When Rb2CeU3O12 (space group R-3m) is calculated with r²SCAN, the electron density of states mass is 20 m_e, the effective density of conduction states at 300 K is 2.2e+21 per cm³, the distance to the next conduction band is 0.14 eV, the hole mass is 4.2 m_e, the hole density of states mass is 8.2 m_e and the effective density of valence states at 300 K is 5.9e+20 per cm³. When C21H16O2S (space group P1, #1) is calculated with r2SCAN+rVV10, the electron density of states mass is 8.6 m_e, the effective density of conduction states at 300 K is 6.3e+20 per cm³, the distance to the next conduction band is 0.00 eV, the hole mass is 32 m_e, the hole density of states mass is 11 m_e and the effective density of valence states at 300 K is 8.7e+20 per cm³. We ran r2SCAN+rVV10 on PtHBr (space group Ama2, #40) and found that its electron density of states mass is 3.4 m_e, its effective density of conduction states at 300 K is 1.6e+20 per cm³, its distance to the next conduction band is 0.54 eV, its hole mass is 2.0 m_e, its hole density of states mass is 6.7 m_e and its effective density of valence states at 300 K is 4.3e+20 per cm³. When AuScTe2 (space group P-42_1m, #113) is calculated with r2SCAN+rVV10, the electron density of states mass is 0.68 m_e, the effective density of conduction states at 300 K is 1.4e+19 per cm³, the distance to the next conduction band is 0.47 eV, the hole mass is 0.31 m_e, the hole density of states mass is 0.61 m_e and the effective density of valence states at 300 K is 1.2e+19 per cm³. We ran r2SCAN+rVV10 on tetragonal TmAgTe2 and found that its electron density of states mass is 0.84 m_e, its effective density of conduction states at 300 K is 1.9e+19 per cm³, its distance to the next conduction band is 0.02 eV, its hole mass is 0.42 m_e, its hole density of states mass is 0.41 m_e and its effective density of valence states at 300 K is 6.6e+18 per cm³. When SrCa2ZnF8 (space group P2/m, #10) is calculated with r²SCAN, the electron density of states mass is 0.62 m_e, the effective density of conduction states at 300 K is 1.2e+19 per cm³, the distance to the next conduction band is 2.09 eV, the hole mass is 29 m_e, the hole density of states mass is 19 m_e and the effective density of valence states at 300 K is 2.1e+21 per cm³. We ran r2SCAN+rVV10 on PbBi6Te10 (space group R-3m, #166) and found that its electron density of states mass is 0.26 m_e, its effective density of conduction states at 300 K is 3.3e+18 per cm³, its distance to the next conduction band is 0.08 eV, its hole mass is 0.28 m_e, its hole density of states mass is 0.29 m_e and its effective density of valence states at 300 K is 3.8e+18 per cm³. When CaNiP4O12 (space group C2/c) is calculated with r2SCAN+U, the electron density of states mass is 28 m_e, the effective density of conduction states at 300 K is 3.6e+21 per cm³, the distance to the next conduction band of its spin is 0.10 eV, the hole mass is 4.9 m_e, the hole density of states mass is 13 m_e and the effective density of valence states at 300 K is 1.2e+21 per cm³. We ran r2SCAN+rVV10 on C6H14Bi2I8N2O4S2 (space group P2_1, #4) and found that its electron density of states mass is 3.5 m_e, its effective density of conduction states at 300 K is 1.6e+20 per cm³, its distance to the next conduction band is 0.01 eV, its hole mass is 3.0 m_e, its hole density of states mass is 2.9 m_e and its effective density of valence states at 300 K is 1.3e+20 per cm³. We ran r²SCAN on CdO (space group P4_2/mnm, #136) and found that its electron density of states mass is 0.078 m_e, its effective density of conduction states at 300 K is 5.4e+17 per cm³, its distance to the next conduction band is 4.18 eV, its hole mass is 0.69 m_e, its hole density of states mass is 1.1 m_e and its effective density of valence states at 300 K is 3e+19 per cm³. When Ag2InAsSe4 (space group P1, #1) is calculated with r2SCAN+rVV10, the electron density of states mass is 0.61 m_e, the effective density of conduction states at 300 K is 1.2e+19 per cm³, the distance to the next conduction band is 1.37 eV, the hole mass is 0.52 m_e, the hole density of states mass is 0.67 m_e and the effective density of valence states at 300 K is 1.4e+19 per cm³. We ran r²SCAN on AgPS2 (space group R-3, #148) and found that its electron density of states mass is 6.8 m_e, its effective density of conduction states at 300 K is 4.5e+20 per cm³, its distance to the next conduction band is 0.15 eV, its hole mass is 1.9 m_e, its hole density of states mass is 6.0 m_e and its effective density of valence states at 300 K is 3.7e+20 per cm³.